Simulation summary

Calculations on SiCl4 adsorbed on Ru/Si-terminated CsCl-type RuSi(110) precovered with 3.1 PF3 per nm² (A = 0.97 nm²) with rev-vdW-DF2 yield a Cl–Si bond distance in the adsorbate of 2.04 Å.